Computed values

When copper (#225) (in shear on (001) along [100], other stresses relaxed) is calculated with r2SCAN, the lowest phonon frequency at 10.5% shear strain (small-supercell wavevectors, translational modes excluded, negative if imaginary) is 1.49 THz.